Computed values

Na₂O₄SiZn in Pc by NEVPT2 => Co²⁺ ⁴A_2 → ⁴T_1(F) transition energy 0.911 eV, E(⁴T_1(P)) of Co²⁺ 2.49 eV
Mg2SnGeP4 in I-4 by NEVPT2 => Co²⁺ ⁴A_2 → ⁴T_1(F) transition energy 1.034 eV, E(⁴T_1(P)) of Co²⁺ 2.44 eV
Cu2ZnSiTe4 in I-42m by NEVPT2 => Co²⁺ ⁴A_2 → ⁴T_1(F) transition energy 0.813 eV, E(⁴T_1(P)) of Co²⁺ 2.33 eV
ordered MgTe₀.₇₅S₀.₂₅ in Pmm2 by NEVPT2 => Co²⁺ ⁴A_2 → ⁴T_1(F) transition energy 0.683 eV, E(⁴T_1(P)) of Co²⁺ 2.26 eV
AgMg2AlTe4 in I-42m by NEVPT2 => Co²⁺ ⁴A_2 → ⁴T_1(F) transition energy 0.691 eV, E(⁴T_1(P)) of Co²⁺ 2.27 eV
chalcopyrite ZnSnP2 in I-42d by NEVPT2 => Co²⁺ ⁴A_2 → ⁴T_1(F) transition energy 1.114 eV, E(⁴T_1(P)) of Co²⁺ 2.47 eV
Mg2ZnTe3 in Cc by NEVPT2 => Co²⁺ ⁴A_2 → ⁴T_1(F) transition energy 0.662 eV, E(⁴T_1(P)) of Co²⁺ 2.26 eV
Mg2CdZnSe4 in I-42m by NEVPT2 => Co²⁺ ⁴A_2 → ⁴T_1(F) transition energy 0.735 eV, E(⁴T_1(P)) of Co²⁺ 2.29 eV
orthorhombic N₂SnZn in Pna2₁ by NEVPT2 => Co²⁺ ⁴A_2 → ⁴T_1(F) transition energy 0.895 eV, E(⁴T_1(P)) of Co²⁺ 2.40 eV
ordered Hg₀.₆Zn₀.₄Te₀.₂Se₀.₈ in Imm2 by NEVPT2 => Co²⁺ ⁴A_2 → ⁴T_1(F) transition energy 0.697 eV, E(⁴T_1(P)) of Co²⁺ 2.27 eV
HgS₃Zn₂ in Fdd2 by NEVPT2 => Co²⁺ ⁴A_2 → ⁴T_1(F) transition energy 0.797 eV, E(⁴T_1(P)) of Co²⁺ 2.33 eV
Cd₂HgSeTe₂ in Cm by NEVPT2 => Co²⁺ ⁴A_2 → ⁴T_1(F) transition energy 0.612 eV, E(⁴T_1(P)) of Co²⁺ 2.21 eV
Ag2HgGeSe3S in Cm by NEVPT2 => Co²⁺ ⁴A_2 → ⁴T_1(F) transition energy 0.732 eV, E(⁴T_1(P)) of Co²⁺ 2.34 eV
Mg4ZnSe5 in P21 by NEVPT2 => Co²⁺ ⁴A_2 → ⁴T_1(F) transition energy 0.722 eV, E(⁴T_1(P)) of Co²⁺ 2.30 eV
BeCdSe₂ in Pna2₁ by NEVPT2 => Co²⁺ ⁴A_2 → ⁴T_1(F) transition energy 0.702 eV, E(⁴T_1(P)) of Co²⁺ 2.29 eV
ordered Cd₀.₆Zn₀.₄Te₀.₂S₀.₈ in Imm2 by NEVPT2 => Co²⁺ ⁴A_2 → ⁴T_1(F) transition energy 0.741 eV, E(⁴T_1(P)) of Co²⁺ 2.29 eV
zinc-blende ZnS in F-43m by NEVPT2 => Co²⁺ ⁴A_2 → ⁴T_1(F) transition energy 0.856 eV, E(⁴T_1(P)) of Co²⁺ 2.37 eV
ordered Cd₀.₈Zn₀.₂S in R3m by NEVPT2 => Co²⁺ ⁴A_2 → ⁴T_1(F) transition energy 0.761 eV, E(⁴T_1(P)) of Co²⁺ 2.30 eV
O₂SrZn in Pnma by NEVPT2 => Co²⁺ ⁴A_2 → ⁴T_1(F) transition energy 0.963 eV, E(⁴T_1(P)) of Co²⁺ 2.49 eV
NaO₄PZn in P2₁/c by NEVPT2 => Co²⁺ ⁴A_2 → ⁴T_1(F) transition energy 0.938 eV, E(⁴T_1(P)) of Co²⁺ 2.54 eV
RbLiMgO2 in C2/m, ion: Co2+, site: Mg by NEVPT2 => Co²⁺ ⁴A_2 → ⁴T_1(F) transition energy 0.9 eV, E(⁴T_1(P)) of Co²⁺ 2.48 eV
ordered Hg₀.₅Cd₀.₅Te₀.₅S₀.₅ in I2₁2₁2₁ by NEVPT2 => Co²⁺ ⁴A_2 → ⁴T_1(F) transition energy 0.672 eV, E(⁴T_1(P)) of Co²⁺ 2.25 eV
CdP₂Sn chalcopyrite by NEVPT2 => Co²⁺ ⁴A_2 → ⁴T_1(F) transition energy 0.962 eV, E(⁴T_1(P)) of Co²⁺ 2.40 eV
CdZn2S3 in Cmc21 by NEVPT2 => Co²⁺ ⁴A_2 → ⁴T_1(F) transition energy 0.81 eV, E(⁴T_1(P)) of Co²⁺ 2.34 eV